Simulation summary

crystal; symmetry; case; method; ¹⁷O nuclear quadrupole coupling e²Qq/h [MHz]; atomic spin population (Voronoi partitioning) [electrons]
α-Al2O3; R-3c; Mg on Al's site next to N on O's site, charge -1, spin 1/2, about C1 symmetry, nucleus: O with 3 Al at 1.82 to 1.92 Å and 1 Mg at 1.97 Å, 2.88 Å from the atom with the most spin; r²SCAN on HSE06 geometries; 2.33; 0.022
HZO (HfZrO4); Pc, No. 7; titanium substituting for hafnium adjacent to fluorine substituting for oxygen, polar orthorhombic phase, Hf and Zr in alternate (001) planes, charge -1, spin 1, on the O site with 2 Hf and 1 Zr at a mean 2.11 Å, about C1 symmetry, nucleus: O with 2 Zr at 2.09 to 2.21 Å, 1 Hf at 2.13 Å and 1 Ti at 2.22 Å, 2.22 Å from the atom with the most spin; r²SCAN on HSE06 geometries; -1.19; 0.038